compound; space group; system; method; remark; result; experiment
cubic Laves phase YCo2; Fd-3m; -0.8% biaxial strain in the (111) plane; PBEsol+DMFT; -; "largest persistent d-electron local moment in the paramagnet 0.337 Bohr magnetons; max. instantaneous d moment 1.482 Bohr magnetons; mass enhancement m*/m 1.611"; -
monoclinic HfO2; P21/c; -0.75% biaxial strain in the (001) plane; HSE06@PBE; -; calculated E_gap 5.89 eV; unstrained HfO2 (monoclinic, P21/c): band gap 5.7 eV
VTe2 (vanadium telluride); P63mc, hexagonal; (0001) in-plane biaxial strain of +2.25%, no out-of-plane cell relaxation; rev-vdW-DF2; -; "spin polarization around the Fermi energy 26.04 %; maximum site-projected spin moment 0.990 Bohr magnetons; energy relative to the unstrained structure 6.821 meV atom⁻¹; average in-plane normal stress (+ tensile, − compressive) 1.902 GPa"; -
CrMnCo4Al2; P4/mmm; -; SevenNet-l3i5 (machine-learned potential); -; "stiffness matrix element C44 110.2 GPa; νH 0.395; vL (polycrystal) 6.273 km s⁻¹; aggregate shear-wave velocity VS 2.612 km s⁻¹; elastic-constant Debye temperature TD 388.8 K"; -
FeAl; Pm-3m; +1.6% biaxial strain in the (111) plane, other dimensions held; r²SCAN; doubtful: the cell's symmetry or starting geometry may have kept it from a lower structure; magnetic moment per atom 1.11 μ_B/atom; -
Kr; P63/mmc, hexagonal; +1% uniaxial deformation along [1-100]; LDA; -; V/N 37.9 Å³/atom; -
Mg4Sc6HfZr; I4/mmm; -1% biaxial strain in the (001) plane; HISS; -; calculated E_gap 0.00 eV; -
CrGa2Sb2 (chromium gallium antimonide); Ibam, orthorhombic; -; r²SCAN; -; magnetic moment per atom 0.40 μ_B/atom; -
ZrSn3Se6Te2; P3m1; on the lattice of ZrPt3Se6Te2; LDA; -; average DOS within approximately ±0.4 eV of the Fermi level 0.302 states/eV per atom; -
Ca2Bi2O7 (calcium bismuth oxide); C2/m, monoclinic; -; HSE06; -; "lowest photon energy hν with α ≥ 10 μm⁻¹ 3.083 eV; R(589 nm) 12.79 %; n at 589 nm 2.113; 589 nm extinction coefficient 0.000; n at 193 nm 1.881; 193 nm extinction coefficient 0.386"; -
ZnGeO3 ilmenite; -; shear strain of +1.5% between the [0001] and [1-100] directions; HSE06; -; calculated E_gap 4.41 eV; -
Tl2GeClBr3; Immm, orthorhombic; -; GAM; -; average electron effective mass 0.23 m₀; -